{"formula": "Pd₃S₈", "sg": "R-3", "xc": "DFT (r2SCAN)", "root-mean-square Fermi velocity [×10⁶ m/s]": 0.51, "logarithmic moment ω_ln of the Eliashberg function [meV]": 18, "root-mean-square phonon energy ħω_2 weighted by electron–phonon coupling [meV]": 26, "λ⟨ω²⟩ [meV²]": 300, "phonon energy at which the cumulative electron-phonon coupling λ(ω) reaches half its total [meV]": 20, "highest phonon energy ħω_max [meV]": 65}
{"formula": "AlNb₃C₂", "sg": "P6₃/mmc", "xc": "DFT (r2SCAN)", "root-mean-square Fermi velocity [×10⁶ m/s]": 0.33, "logarithmic moment ω_ln of the Eliashberg function [meV]": 33, "root-mean-square phonon energy ħω_2 weighted by electron–phonon coupling [meV]": 48, "λ⟨ω²⟩ [meV²]": 910, "phonon energy at which the cumulative electron-phonon coupling λ(ω) reaches half its total [meV]": 27, "highest phonon energy ħω_max [meV]": 82}
{"formula": "L12 Ir₃Ti", "sg": "Pm-3m", "xc": "DFT (r2SCAN)", "root-mean-square Fermi velocity [×10⁶ m/s]": 0.52, "logarithmic moment ω_ln of the Eliashberg function [meV]": 18, "root-mean-square phonon energy ħω_2 weighted by electron–phonon coupling [meV]": 20, "λ⟨ω²⟩ [meV²]": 170, "phonon energy at which the cumulative electron-phonon coupling λ(ω) reaches half its total [meV]": 18, "highest phonon energy ħω_max [meV]": 34}
{"formula": "HfY₃N₄", "sg": "Cmmm", "xc": "DFT (r2SCAN)", "root-mean-square Fermi velocity [×10⁶ m/s]": 0.93, "logarithmic moment ω_ln of the Eliashberg function [meV]": 35, "root-mean-square phonon energy ħω_2 weighted by electron–phonon coupling [meV]": 43, "λ⟨ω²⟩ [meV²]": 620, "phonon energy at which the cumulative electron-phonon coupling λ(ω) reaches half its total [meV]": 44, "highest phonon energy ħω_max [meV]": 74}
{"formula": "LaPdGa6", "sg": "P4/mmm", "xc": "DFT (r2SCAN)", "root-mean-square Fermi velocity [×10⁶ m/s]": 0.75, "logarithmic moment ω_ln of the Eliashberg function [meV]": 11, "root-mean-square phonon energy ħω_2 weighted by electron–phonon coupling [meV]": 15, "λ⟨ω²⟩ [meV²]": 100, "phonon energy at which the cumulative electron-phonon coupling λ(ω) reaches half its total [meV]": 11, "highest phonon energy ħω_max [meV]": 32}
{"formula": "GaNiY", "sg": "Pnma", "xc": "DFT (r2SCAN)", "root-mean-square Fermi velocity [×10⁶ m/s]": 0.38, "logarithmic moment ω_ln of the Eliashberg function [meV]": 12, "root-mean-square phonon energy ħω_2 weighted by electron–phonon coupling [meV]": 14, "λ⟨ω²⟩ [meV²]": 110, "phonon energy at which the cumulative electron-phonon coupling λ(ω) reaches half its total [meV]": 12, "highest phonon energy ħω_max [meV]": 27}
{"formula": "CrB-type RuTh", "xc": "DFT (r2SCAN)", "root-mean-square Fermi velocity [×10⁶ m/s]": 0.52, "logarithmic moment ω_ln of the Eliashberg function [meV]": 8.9, "root-mean-square phonon energy ħω_2 weighted by electron–phonon coupling [meV]": 11, "λ⟨ω²⟩ [meV²]": 59, "phonon energy at which the cumulative electron-phonon coupling λ(ω) reaches half its total [meV]": 10, "highest phonon energy ħω_max [meV]": 21}
{"formula": "B2 TlLa", "xc": "PBEsol with spin–orbit coupling", "root-mean-square Fermi velocity [×10⁶ m/s]": 0.37, "logarithmic moment ω_ln of the Eliashberg function [meV]": 4.7, "root-mean-square phonon energy ħω_2 weighted by electron–phonon coupling [meV]": 7.2, "λ⟨ω²⟩ [meV²]": 24, "phonon energy at which the cumulative electron-phonon coupling λ(ω) reaches half its total [meV]": 4.7, "highest phonon energy ħω_max [meV]": 16}
{"formula": "Ga₂Ca", "sg": "P6₃/mmc", "xc": "DFT (r2SCAN)", "root-mean-square Fermi velocity [×10⁶ m/s]": 0.59, "electronic density of states N(E_F) for both spin directions [per eV per atom]": 0.09, "electron-phonon coupling parameter λ_ep": 0.10, "λ_tr": 0.10, "phonon energy at which the cumulative transport electron-phonon coupling reaches half its total [meV]": 17, "median phonon energy weighted by contribution to the resistivity at 77 K [meV]": 14}
{"formula": "CaPd4Si2", "sg": "P42/mnm", "xc": "DFT (r2SCAN)", "root-mean-square Fermi velocity [×10⁶ m/s]": 0.50, "logarithmic moment ω_ln of the Eliashberg function [meV]": 17, "root-mean-square phonon energy ħω_2 weighted by electron–phonon coupling [meV]": 23, "λ⟨ω²⟩ [meV²]": 200, "phonon energy at which the cumulative electron-phonon coupling λ(ω) reaches half its total [meV]": 17, "highest phonon energy ħω_max [meV]": 43}
{"formula": "Rh₅Y₈C₁₂", "sg": "C2/m", "xc": "DFT-PBEsol", "root-mean-square Fermi velocity [×10⁶ m/s]": 0.37, "logarithmic moment ω_ln of the Eliashberg function [meV]": 13, "root-mean-square phonon energy ħω_2 weighted by electron–phonon coupling [meV]": 31, "λ⟨ω²⟩ [meV²]": 460, "phonon energy at which the cumulative electron-phonon coupling λ(ω) reaches half its total [meV]": 11, "highest phonon energy ħω_max [meV]": 200}
{"formula": "Sn₂AuIr", "sg": "P-3m1", "xc": "PBEsol with spin–orbit coupling", "root-mean-square Fermi velocity [×10⁶ m/s]": 0.85, "logarithmic moment ω_ln of the Eliashberg function [meV]": 9.0, "root-mean-square phonon energy ħω_2 weighted by electron–phonon coupling [meV]": 11, "λ⟨ω²⟩ [meV²]": 61, "phonon energy at which the cumulative electron-phonon coupling λ(ω) reaches half its total [meV]": 7.9, "highest phonon energy ħω_max [meV]": 24}
{"formula": "cubic BiAuCa", "xc": "PBEsol with spin–orbit coupling", "root-mean-square Fermi velocity [×10⁶ m/s]": 0.62, "electronic density of states N(E_F) for both spin directions [per eV per atom]": 0.10, "electron-phonon coupling parameter λ_ep": 0.08, "λ_tr": 0.08, "phonon energy at which the cumulative transport electron-phonon coupling reaches half its total [meV]": 11, "median phonon energy weighted by contribution to the resistivity at 77 K [meV]": 9.9}
{"formula": "Al₅InLa₅", "sg": "P-6m2", "xc": "DFT (r2SCAN)", "root-mean-square Fermi velocity [×10⁶ m/s]": 0.28, "logarithmic moment ω_ln of the Eliashberg function [meV]": 11, "root-mean-square phonon energy ħω_2 weighted by electron–phonon coupling [meV]": 16, "λ⟨ω²⟩ [meV²]": 130, "phonon energy at which the cumulative electron-phonon coupling λ(ω) reaches half its total [meV]": 10, "highest phonon energy ħω_max [meV]": 44}
{"formula": "rhombohedral Ni₃C", "xc": "DFT (r2SCAN)", "root-mean-square Fermi velocity [×10⁶ m/s]": 0.27, "logarithmic moment ω_ln of the Eliashberg function [meV]": 20, "root-mean-square phonon energy ħω_2 weighted by electron–phonon coupling [meV]": 31, "λ⟨ω²⟩ [meV²]": 340, "phonon energy at which the cumulative electron-phonon coupling λ(ω) reaches half its total [meV]": 18, "highest phonon energy ħω_max [meV]": 87}
{"formula": "GaNi₂Sc₃", "sg": "P4/mmm", "xc": "DFT (r2SCAN)", "root-mean-square Fermi velocity [×10⁶ m/s]": 0.51, "logarithmic moment ω_ln of the Eliashberg function [meV]": 12, "root-mean-square phonon energy ħω_2 weighted by electron–phonon coupling [meV]": 16, "λ⟨ω²⟩ [meV²]": 110, "phonon energy at which the cumulative electron-phonon coupling λ(ω) reaches half its total [meV]": 10, "highest phonon energy ħω_max [meV]": 34}
{"formula": "Nb₂Si", "sg": "I4/mcm", "xc": "DFT (r2SCAN)", "root-mean-square Fermi velocity [×10⁶ m/s]": 0.34, "logarithmic moment ω_ln of the Eliashberg function [meV]": 18, "root-mean-square phonon energy ħω_2 weighted by electron–phonon coupling [meV]": 22, "λ⟨ω²⟩ [meV²]": 190, "phonon energy at which the cumulative electron-phonon coupling λ(ω) reaches half its total [meV]": 18, "highest phonon energy ħω_max [meV]": 52}
{"formula": "Ga₂Ru₂La₂C", "sg": "C2/m", "xc": "DFT (r2SCAN)", "root-mean-square Fermi velocity [×10⁶ m/s]": 0.40, "logarithmic moment ω_ln of the Eliashberg function [meV]": 14, "root-mean-square phonon energy ħω_2 weighted by electron–phonon coupling [meV]": 25, "λ⟨ω²⟩ [meV²]": 270, "phonon energy at which the cumulative electron-phonon coupling λ(ω) reaches half its total [meV]": 12, "highest phonon energy ħω_max [meV]": 100}
{"formula": "SrCuSn2", "sg": "Cmcm", "xc": "PBEsol with spin–orbit coupling", "root-mean-square Fermi velocity [×10⁶ m/s]": 0.72, "logarithmic moment ω_ln of the Eliashberg function [meV]": 7.2, "root-mean-square phonon energy ħω_2 weighted by electron–phonon coupling [meV]": 10, "λ⟨ω²⟩ [meV²]": 51, "phonon energy at which the cumulative electron-phonon coupling λ(ω) reaches half its total [meV]": 7.2, "highest phonon energy ħω_max [meV]": 26}
{"formula": "Mg₃CaBa₄", "sg": "Pmmm", "xc": "DFT (r2SCAN)", "root-mean-square Fermi velocity [×10⁶ m/s]": 0.36, "logarithmic moment ω_ln of the Eliashberg function [meV]": 7.0, "root-mean-square phonon energy ħω_2 weighted by electron–phonon coupling [meV]": 9.7, "λ⟨ω²⟩ [meV²]": 38, "phonon energy at which the cumulative electron-phonon coupling λ(ω) reaches half its total [meV]": 6.8, "highest phonon energy ħω_max [meV]": 19}
{"formula": "RuThSi₃", "sg": "I4mm", "xc": "DFT (r2SCAN)", "root-mean-square Fermi velocity [×10⁶ m/s]": 0.54, "logarithmic moment ω_ln of the Eliashberg function [meV]": 21, "root-mean-square phonon energy ħω_2 weighted by electron–phonon coupling [meV]": 26, "λ⟨ω²⟩ [meV²]": 260, "phonon energy at which the cumulative electron-phonon coupling λ(ω) reaches half its total [meV]": 19, "highest phonon energy ħω_max [meV]": 53}
{"formula": "SnPdTb", "sg": "Pnma", "xc": "DFT (r2SCAN)", "root-mean-square Fermi velocity [×10⁶ m/s]": 0.52, "logarithmic moment ω_ln of the Eliashberg function [meV]": 9.5, "root-mean-square phonon energy ħω_2 weighted by electron–phonon coupling [meV]": 11, "λ⟨ω²⟩ [meV²]": 56, "phonon energy at which the cumulative electron-phonon coupling λ(ω) reaches half its total [meV]": 9.4, "highest phonon energy ħω_max [meV]": 24}
{"formula": "1T-CoTe₂", "xc": "PBEsol with spin–orbit coupling", "root-mean-square Fermi velocity [×10⁶ m/s]": 0.59, "logarithmic moment ω_ln of the Eliashberg function [meV]": 12, "root-mean-square phonon energy ħω_2 weighted by electron–phonon coupling [meV]": 16, "λ⟨ω²⟩ [meV²]": 120, "phonon energy at which the cumulative electron-phonon coupling λ(ω) reaches half its total [meV]": 12, "highest phonon energy ħω_max [meV]": 31}
{"formula": "PtSi", "sg": "Cmcm", "xc": "DFT (r2SCAN)", "root-mean-square Fermi velocity [×10⁶ m/s]": 0.67, "logarithmic moment ω_ln of the Eliashberg function [meV]": 14, "root-mean-square phonon energy ħω_2 weighted by electron–phonon coupling [meV]": 24, "λ⟨ω²⟩ [meV²]": 270, "phonon energy at which the cumulative electron-phonon coupling λ(ω) reaches half its total [meV]": 12, "highest phonon energy ħω_max [meV]": 54}
{"formula": "Mg2Tl", "sg": "P-62m", "xc": "DFT (r2SCAN)", "root-mean-square Fermi velocity [×10⁶ m/s]": 0.84, "logarithmic moment ω_ln of the Eliashberg function [meV]": 8.5, "root-mean-square phonon energy ħω_2 weighted by electron–phonon coupling [meV]": 14, "λ⟨ω²⟩ [meV²]": 100, "phonon energy at which the cumulative electron-phonon coupling λ(ω) reaches half its total [meV]": 7.0, "highest phonon energy ħω_max [meV]": 30}
{"formula": "Zn₂RhY₃", "sg": "Cmmm", "xc": "DFT (r2SCAN)", "root-mean-square Fermi velocity [×10⁶ m/s]": 0.42, "logarithmic moment ω_ln of the Eliashberg function [meV]": 12, "root-mean-square phonon energy ħω_2 weighted by electron–phonon coupling [meV]": 14, "λ⟨ω²⟩ [meV²]": 75, "phonon energy at which the cumulative electron-phonon coupling λ(ω) reaches half its total [meV]": 11, "highest phonon energy ħω_max [meV]": 24}
{"formula": "CoTmSi₂", "sg": "Cmcm", "xc": "DFT (r2SCAN)", "root-mean-square Fermi velocity [×10⁶ m/s]": 0.58, "logarithmic moment ω_ln of the Eliashberg function [meV]": 19, "root-mean-square phonon energy ħω_2 weighted by electron–phonon coupling [meV]": 26, "λ⟨ω²⟩ [meV²]": 300, "phonon energy at which the cumulative electron-phonon coupling λ(ω) reaches half its total [meV]": 17, "highest phonon energy ħω_max [meV]": 56}
{"formula": "Pt₂SrSi", "sg": "P6₂22", "xc": "DFT (r2SCAN)", "root-mean-square Fermi velocity [×10⁶ m/s]": 0.38, "logarithmic moment ω_ln of the Eliashberg function [meV]": 12, "root-mean-square phonon energy ħω_2 weighted by electron–phonon coupling [meV]": 21, "λ⟨ω²⟩ [meV²]": 190, "phonon energy at which the cumulative electron-phonon coupling λ(ω) reaches half its total [meV]": 11, "highest phonon energy ħω_max [meV]": 58}
{"formula": "β-AgLi", "sg": "Pm-3m", "xc": "DFT (r2SCAN)", "root-mean-square Fermi velocity [×10⁶ m/s]": 1.14, "logarithmic moment ω_ln of the Eliashberg function [meV]": 8.6, "root-mean-square phonon energy ħω_2 weighted by electron–phonon coupling [meV]": 20, "λ⟨ω²⟩ [meV²]": 160, "phonon energy at which the cumulative electron-phonon coupling λ(ω) reaches half its total [meV]": 7.7, "highest phonon energy ħω_max [meV]": 46}
{"formula": "TaTe₃", "sg": "Cmcm", "xc": "PBEsol with spin–orbit coupling", "root-mean-square Fermi velocity [×10⁶ m/s]": 0.44, "logarithmic moment ω_ln of the Eliashberg function [meV]": 11, "root-mean-square phonon energy ħω_2 weighted by electron–phonon coupling [meV]": 14, "λ⟨ω²⟩ [meV²]": 71, "phonon energy at which the cumulative electron-phonon coupling λ(ω) reaches half its total [meV]": 12, "highest phonon energy ħω_max [meV]": 24}
{"formula": "InHf₃", "sg": "Pm-3m", "xc": "DFT (r2SCAN)", "root-mean-square Fermi velocity [×10⁶ m/s]": 0.39, "logarithmic moment ω_ln of the Eliashberg function [meV]": 12, "root-mean-square phonon energy ħω_2 weighted by electron–phonon coupling [meV]": 13, "λ⟨ω²⟩ [meV²]": 67, "phonon energy at which the cumulative electron-phonon coupling λ(ω) reaches half its total [meV]": 13, "highest phonon energy ħω_max [meV]": 20}
{"formula": "Sn₂Pd₄YLa", "sg": "P-6m2", "xc": "DFT (r2SCAN)", "root-mean-square Fermi velocity [×10⁶ m/s]": 0.61, "logarithmic moment ω_ln of the Eliashberg function [meV]": 9.7, "root-mean-square phonon energy ħω_2 weighted by electron–phonon coupling [meV]": 12, "λ⟨ω²⟩ [meV²]": 58, "phonon energy at which the cumulative electron-phonon coupling λ(ω) reaches half its total [meV]": 9.8, "highest phonon energy ħω_max [meV]": 23}